Computed values

r²SCAN gives Co1 Fe2 Se4 (C2/m, no. 12) a ⟨q_Bader⟩(Co) of 0.61 e, a ⟨q_Bader⟩(Fe) of 0.86 e and a ⟨q_Bader⟩(Se) of -0.58 e.

r2SCAN+rVV10 gives Br8 Ca2 Sn1 Sr1 (P2/m, no. 10) a ⟨q_Bader⟩(Sr) of 1.60 e, a ⟨q_Bader⟩(Ca) of 1.58 e, a ⟨q_Bader⟩(Sn) of 1.23 e and a ⟨q_Bader⟩(Br) of -0.75 e.

r2SCAN+U predicts that Mn1 O6 Pa1 Sc1 (P312, no. 149) has a ⟨q_Bader⟩(Mn) of 2.02 e, a ⟨q_Bader⟩(Sc) of 2.10 e, a ⟨q_Bader⟩(Pa) of 3.06 e and a ⟨q_Bader⟩(O) of -1.20 e.

r²SCAN gives Sc12Ni6Sn (Im-3) a ⟨q_Bader⟩(Sc) of 1.27 e, a ⟨q_Bader⟩(Ni) of -1.95 e and a ⟨q_Bader⟩(Sn) of -2.53 e.

r2SCAN+U+rVV10 predicts that O2 Te1 V1 (C2/m, no. 12) has a ⟨q_Bader⟩(V) of 2.17 e, a ⟨q_Bader⟩(O) of -1.14 e and a ⟨q_Bader⟩(Te) of 0.12 e.

r²SCAN predicts that Al1 B1 O4 Sn1 (Pnma, no. 62) has a ⟨q_Bader⟩(Al) of 2.60 e, a ⟨q_Bader⟩(Sn) of 1.43 e, a ⟨q_Bader⟩(B) of 2.42 e and a ⟨q_Bader⟩(O) of -1.61 e.

r²SCAN predicts that F5 K1 Sn1 (C2/c, no. 15) has a ⟨q_Bader⟩(K) of 0.92 e, a ⟨q_Bader⟩(Sn) of 2.85 e and a ⟨q_Bader⟩(F) of -0.75 e.

r2SCAN+rVV10 predicts that Br6 Cd1 Ce1 (C2/m, no. 12) has a ⟨q_Bader⟩(Ce) of 2.05 e, a ⟨q_Bader⟩(Cd) of 1.10 e and a ⟨q_Bader⟩(Br) of -0.52 e.

r²SCAN predicts that Cu2PtSn (Pmmn) has a ⟨q_Bader⟩(Cu) of 0.13 e, a ⟨q_Bader⟩(Pt) of -0.97 e and a ⟨q_Bader⟩(Sn) of 0.70 e.

r²SCAN predicts that Ca1 O4 Yb2 (Pnma, no. 62) has a ⟨q_Bader⟩(Ca) of 1.58 e, a ⟨q_Bader⟩(Yb) of 2.09 e and a ⟨q_Bader⟩(O) of -1.44 e.

r2SCAN+rVV10 gives K2 Rb1 Ta1 Te4 (I-42m, no. 121) a ⟨q_Bader⟩(Rb) of 0.79 e, a ⟨q_Bader⟩(K) of 0.81 e, a ⟨q_Bader⟩(Ta) of 1.48 e and a ⟨q_Bader⟩(Te) of -0.97 e.

r2SCAN+rVV10 gives Bi1 Cu1 Te2 (P2/m, no. 10) a ⟨q_Bader⟩(Bi) of 0.80 e, a ⟨q_Bader⟩(Cu) of 0.23 e and a ⟨q_Bader⟩(Te) of -0.52 e.

r²SCAN gives O12 Sc6 V1 (R-3, no. 148) a ⟨q_Bader⟩(Sc) of 2.11 e, a ⟨q_Bader⟩(V) of 2.42 e and a ⟨q_Bader⟩(O) of -1.26 e.

r²SCAN predicts that Ca5 Ge1 In4 (P4/mmm, no. 123) has a ⟨q_Bader⟩(Ca) of 1.31 e, a ⟨q_Bader⟩(In) of -1.25 e and a ⟨q_Bader⟩(Ge) of -1.55 e.

r²SCAN predicts that Al6 O12 Se1 Sr4 (I-43m, no. 217) has a ⟨q_Bader⟩(Sr) of 1.63 e, a ⟨q_Bader⟩(Al) of 2.57 e, a ⟨q_Bader⟩(O) of -1.70 e and a ⟨q_Bader⟩(Se) of -1.53 e.

r2SCAN+rVV10 predicts that ordered PbI1.75Br0.25 (P3m1, no. 156) has a ⟨q_Bader⟩(Pb) of 1.02 e, a ⟨q_Bader⟩(I) of -0.50 e and a ⟨q_Bader⟩(Br) of -0.61 e.

r²SCAN gives Ag1 Li1 Mg2 (Fm-3m, no. 225) a ⟨q_Bader⟩(Li) of 0.83 e, a ⟨q_Bader⟩(Mg) of 1.31 e and a ⟨q_Bader⟩(Ag) of -3.46 e.

r²SCAN predicts that B1 Mn1 Ta1 (P-62m, no. 189) has a ⟨q_Bader⟩(Ta) of 1.37 e, a ⟨q_Bader⟩(Mn) of -0.05 e and a ⟨q_Bader⟩(B) of -1.32 e.

r2SCAN+rVV10 gives Cu1 P1 S5 Ta1 (P-1, no. 2) a ⟨q_Bader⟩(Cu) of 0.50 e, a ⟨q_Bader⟩(Ta) of 1.81 e, a ⟨q_Bader⟩(P) of 1.59 e and a ⟨q_Bader⟩(S) of -0.78 e.

r²SCAN gives Mg1 Se2 Y1 (R3m, no. 160) a ⟨q_Bader⟩(Y) of 1.50 e, a ⟨q_Bader⟩(Mg) of 1.68 e and a ⟨q_Bader⟩(Se) of -1.59 e.

r2SCAN+rVV10 predicts that Co1 Pd2 Te6 (C2/m, no. 12) has a ⟨q_Bader⟩(Co) of 0.14 e, a ⟨q_Bader⟩(Pd) of -0.18 e and a ⟨q_Bader⟩(Te) of 0.04 e.

r²SCAN gives Au2 Ir1 Zn8 (Immm, no. 71) a ⟨q_Bader⟩(Ir) of -1.14 e, a ⟨q_Bader⟩(Au) of -0.95 e and a ⟨q_Bader⟩(Zn) of 0.38 e.

r²SCAN gives Ag2 In3 Mg3 Ru1 (P-62m, no. 189) a ⟨q_Bader⟩(Mg) of 1.55 e, a ⟨q_Bader⟩(Ru) of -1.32 e, a ⟨q_Bader⟩(Ag) of -1.30 e and a ⟨q_Bader⟩(In) of -0.24 e.

r2SCAN+rVV10 gives As4 Ca1 Y3 (P2/c, no. 13) a ⟨q_Bader⟩(Ca) of 1.42 e, a ⟨q_Bader⟩(Y) of 1.82 e and a ⟨q_Bader⟩(As) of -1.72 e.